Formula & System & Theory & Remark & Initial-state Ga 1s binding-energy shift (relative to its element's mean in the defect-free film) [eV] & Initial-state Ga 1s binding-energy shift (relative to the same atom without the defect) [eV] \\
\hline
low-density amorphous structure of InGaZnO₄ at 4.75 grams per cubic centimetre & Ga atom (bonded to 4 O; 3.10 Å from the defect) at interstitial H (charge +1; as a hydroxyl; nearest metals Ga at 2.2 Å, Zn at 2.3 Å, Zn at 2.4 Å, In at 3.1 Å and Ga at 3.1 Å) & DFT (r2SCAN) & not checked against measurements; a learned potential made the glass; includes a lasting rearrangement of the glass; without the cell's charged background, about 0.2 eV higher per unit of positive charge; with the core hole its sign may differ & -0.03 & -0.09 \\